Formula; Space group; Functional; Volumetric mass density [g cm⁻³]; Energy relative to the most stable decomposition products [meV/atom]; Cohesive energy E_c [eV/atom]; DOS at E_F [per eV per atom]
rhombohedral Al1 Ir3 La2; R-3m; r2SCAN; 12.73; 14; 6.33; 0.34